Simulation summary

- the reaction RhCl(PF3)2* + BH2* → Rh(PF3)2* + BH2Cl* on Rh(111): rev-vdW-DF2 (remark: further bonds break past the saddle) r(Rh···Cl) of the scissile bond in the transition structure 2.63 Å, TS Cl···B distance (bond formation) 2.30 Å, ν_imag of the transition state (magnitude, slab frozen) 105 cm^-1, net Bader charge of the adsorbate at the transition state -0.19 e, ZPVE correction to the forward barrier height 0.01 eV
- transition state for diffusion of N into the Al-terminated θ-CuAl2(001) surface, the most weakly bound atom of an adsorbed layer of 5.5 N atoms/nm² (4 per cell), with the others left on the surface, between its most stable site up to 2.15 Å deep and that 2.15 to 4.3 Å deep: rev-vdW-DF2 Δr_max of the host atoms (due to all N in the cell) 1.07 Å, N-induced host strain energy (supercell total for all N atoms) 1.96 eV
- the gas-phase dissociation RhH(OAc)2⁺ → RhH(OAc)⁺ + OAc: ωB97M-V//ωB97X-D3(BJ) (remark: not checked against measurements) energy change on dissociation at 0 K 3.05 eV
- transition state 2 of the aqueous Si(NHSiH3)2(OH)-NHSiH3 + H3PO4 reaction (Si-N cleavage, silicon nitride cluster model), 3 further explicit waters, etchant at 1 mol/L, associative path; at this point: H transfer: B3LYP-D4/C-PCM internuclear distance of the scissile Si–N bond to the leaving group 1.807 Å, unsigned wavenumber of the imaginary mode 953 cm^-1
- amorphous In-Ga-Zn-O (In:Ga:Zn = 2:1:1), In atom (bonded to 6 O; 2.54 Å from the defect) at interstitial H (charge +1; as a hydroxyl; nearest metals Ga at 2.4 Å, In at 2.5 Å, Zn at 2.6 Å, In at 2.6 Å and Zn at 3.0 Å): r2SCAN (remark: such values missed their lab check, which had only other elements; a learned potential made the glass; the sign means little, as η is near 1) ¹¹⁵In NQCC (C_Q) -208 MHz, EFG asymmetry parameter η 0.99
- NH2/NH-terminated a-Si3N4 (4.3 NH2 nm⁻², 4.3 NH nm⁻²), etch step (*N)3Si(NH2) + H2O(g) → (*N)2Si(NH2)(OH) + *NH (H2O breaking the Si-N back bond), initial d(Si-N) = 1.73, 1.73, 1.79, 1.79 Å at the reacting Si, 1.79 Å bond broken, cell area 1.16 nm²: rev-vdW-DF2//r²SCAN+rVV10 (remark: not checked against measurements; one patch of a glass that a learned potential made; one site of one small amorphous model; the surface is metastable, as it has a lower form) E_ads = E(surface + reactant) − E(surface) − E(reactant) -0.67 eV, reaction energy ΔE at the best site identified (product minus isolated reactants) -1.47 eV
- single-atom Pd on a suspended graphene sheet with a 4O-substituted divacancy rim: RPBE on r²SCAN+rVV10 geometries (remark: not checked against measurements) energy barrier for passing through the monolayer from the landing site 2.09 eV
- rhombohedral InP3 (R-3m): r²SCAN + Boltzmann transport with electron-phonon scattering (remark: this method missed its lab check) electron-phonon resistivity at 295 K along [100] 86.2 uOhm cm, c-axis phonon-limited resistivity at 295 K 73.1 uOhm cm, electron-phonon resistivity ρe-ph at 295 K (inverse of the orientationally averaged conductivity) 81.3 uOhm cm, electron mean free path λ at 295 K, from the ρλ product and the phonon-limited resistivity 11.1 nm